Computed values

[AM05] Co3Fe in C2/c, (001) surface, 6.1 Å thick: work function = 4.9 eV